DFT results

DFT-PBEsol predicts that the (001) Ba7Sb4O surface in C2/m, monoclinic (9.7 Å thick) has an ionization energy of 2.76 eV.
r2SCAN+D3(BJ) gives a 2D form of GeP (germanium phosphide) in P-3m1, trigonal (1L) an ionization energy of 6.00 eV.
DFT-HSE06 gives the (010) Pb4SnSTe4 surface in Cm, monoclinic (9.1 Å thick) an ionization energy of 4.91 eV.
DFT-PBEsol predicts that the (10-10) Ba2NF surface in R-3m, rhombohedral (3.4 Å thick) has an ionization energy of 1.68 eV.
DFT-r2SCAN predicts that the (110) Y3CuO6 surface in P-1, triclinic (8.6 Å thick) has an ionization energy of 5.69 eV.
HISS gives a neutral Se vacancy in a sheet of Bi2S2Se (35-atom cell) an ionization energy of 5.85 eV.
DFT-r2SCAN predicts that the (100) surface of Bi2Se2Te in Immm (12.7 Å film) has an ionization energy of 5.40 eV.
DFT-HSE06 gives the (110) surface of Cu2GeS3 in Cmc21 (11.1 Å film) an ionization energy of 5.91 eV.
r2SCAN+D3(BJ) gives the point defect V_S^{0} (next to 3 Al and 1 Ga) in a sheet of GaAlS3 (supercell of 20 atoms) (remark: doubtful) an ionization energy of 6.39 eV.
DFT-r2SCAN gives the (100) KAg2SbSe4 surface in I-42m, tetragonal (10.5 Å thick) an ionization energy of 5.08 eV.
EV93 gives the (100) CsRb2MgBr5 surface in Immm, orthorhombic (7.9 Å thick) an ionization energy of 4.82 eV.
HISS predicts that the (11-20) PdZnF6 surface in R-3, rhombohedral (5.0 Å thick) has an ionization energy of 11.27 eV.
r2SCAN+SOC gives the (100) surface of SrScIn in P4/nmm (12.3 Å film) an ionization energy of 3.28 eV.
DFT (LDA) gives the (11-20) MgCd2STe2 surface in P3m1, trigonal (4.4 Å thick) an ionization energy of 6.03 eV.
DFT-HSE06 predicts that the (010) Ca2MgWN4 surface in Pmn21, orthorhombic (12.8 Å thick) has an ionization energy of 3.59 eV.
HSE12s gives the (100) HgC4N2H4Br2 surface in C2/m, monoclinic (11.9 Å thick) an ionization energy of 6.60 eV.